| Formula | System | Functional | Remark | Log10 of the reaction probability per collision from the gas (300 °C, if the layer doesn't block it) |
|---|---|---|---|---|
| the reaction Ru(Me-amd)2(CO)2* → Ru(Me-amd)2(CO)* + CO* on Ru(0001) precovered with 3.8 NH per nm² | 1.59 nm² cell, Me-amd: N,N'-dimethylacetamidinate | harmonic transition-state theory on RPBE//rev-vdW-DF2 | may be too fast, as any rise to the separated fragments isn't counted | -19.7 |
| CH3CH(CH3)OH* → CH3CH(CH2)OH* + H* on Mo(110) precovered with 2.7 CH2CHCH2/nm² | slab cell with a surface area of 1.12 nm² | harmonic transition-state theory on r2SCAN+rVV10//rev-vdW-DF2 | the same calculation in rev-vdW-DF2 missed its lab check on clean surfaces' barriers; any barrier to entering the layer is left out; may be too fast, as any rise to the separated fragments isn't counted | -5.7 |